First-principles data

zincblende GeSi (F4̄3m); r²SCAN with spin-orbit coupling; bandgap computed using r2SCAN with SOC 0.72 eV [experimental value: Si0.5Ge0.5 (alloy, amorphous): optical gap 1.43 eV (film, hydrogenated a-Si,Ge:H, about 50 at.% Ge, magnetron sputtered, Tauc plot)]